Computed values

| Compound | Space group | Method | Theoretical bandgap [eV] |
|---|---|---|---|
| ditungsten trinitride | #8 | HSE06 | 0.0 |